Calculations on K4W2O6S2·3H2O [C2/c] with r2SCAN+rVV10 yield a ρ of 3.34 g cm⁻³, an E_compound − E_competing phases of -1 meV/atom and an atomisation energy per atom of 4.57 eV per atom.
With GGA-PBE, we obtain for Na3Mn4O8 [C2/m] a ρ of 4.21 g cm⁻³ and an atomisation energy per atom of 4.59 eV per atom.
Calculations on CsClO3 [R3m] with r2SCAN+rVV10 yield a ρ of 3.85 g cm⁻³, an E_compound − E_competing phases of 75 meV/atom and an atomisation energy per atom of 3.03 eV per atom. As measured, CsClO3 (R3m) has a density of 3.57 g/cm³.
With r2SCAN+rVV10, we obtain for Ta2CCl2 [R-3m] a ρ of 8.74 g cm⁻³, an atomisation energy per atom of 6.54 eV per atom and a density of states at the Fermi level of 0.31 per eV per atom.
Calculations on CsCH3 [P63mc] with r2SCAN meta-GGA yield a ρ of 2.88 g cm⁻³, an E_compound − E_competing phases of 65 meV/atom and an atomisation energy per atom of 3.24 eV per atom.
With r2SCAN+rVV10, we obtain for Cs3SbO3 [P63] a ρ of 4.79 g cm⁻³, an E_compound − E_competing phases of 95 meV/atom and an atomisation energy per atom of 3.57 eV per atom.
With r2SCAN+U, we obtain for VWO4 [Cmmm] a ρ of 7.57 g cm⁻³ and an E_compound − E_competing phases of -20 meV/atom.
Calculations on Ti2AsTe2 [R-3m] with GGA-PBE yield a ρ of 5.86 g cm⁻³, an E_compound − E_competing phases of -9 meV/atom, an atomisation energy per atom of 4.47 eV per atom and a density of states at the Fermi level of 0.51 per eV per atom.
Calculations on Cr2BeB2 [P4/mbm] with r2SCAN meta-GGA yield a ρ of 5.42 g cm⁻³, an E_compound − E_competing phases of -9 meV/atom, an atomisation energy per atom of 4.99 eV per atom and a density of states at the Fermi level of 0.31 per eV per atom.
With GGA-PBE, we obtain for Cs2AgBiBr6 [Fm-3m] a ρ of 4.66 g cm⁻³, an E_compound − E_competing phases of 5 meV/atom and an atomisation energy per atom of 2.62 eV per atom.
With r2SCAN meta-GGA, we obtain for Zr2Si [I4/mcm] a ρ of 6.01 g cm⁻³, an E_compound − E_competing phases of -46 meV/atom, an atomisation energy per atom of 6.18 eV per atom and a density of states at the Fermi level of 0.44 per eV per atom. In the lab, Zr2Si (I4/mcm) shows a density of 5.96 g/cm³ (C16 tetragonal).
Calculations on BaBOF3 [Ama2] with r2SCAN meta-GGA yield a ρ of 4.73 g cm⁻³, an E_compound − E_competing phases of 35 meV/atom and an atomisation energy per atom of 5.82 eV per atom.
Calculations on K2LiBi [P63/mmc] with GGA-PBE yield a ρ of 3.29 g cm⁻³, an E_compound − E_competing phases of 26 meV/atom and an atomisation energy per atom of 1.88 eV per atom.
With r2SCAN meta-GGA, we obtain for CeGd2Pt2 [R-3] a ρ of 11.11 g cm⁻³, an E_compound − E_competing phases of 17 meV/atom, an atomisation energy per atom of 5.70 eV per atom and a density of states at the Fermi level of 1.01 per eV per atom.
With GGA-PBE, we obtain for Os3Ge7 [Im-3m] a ρ of 10.52 g cm⁻³, an E_compound − E_competing phases of 34 meV/atom, an atomisation energy per atom of 5.16 eV per atom and a density of states at the Fermi level of 0.48 per eV per atom.
Calculations on HeK4ZnAs2 [R-3m] with r2SCAN meta-GGA yield a ρ of 2.43 g cm⁻³, an E_compound − E_competing phases of 11 meV/atom and an atomisation energy per atom of 1.83 eV per atom.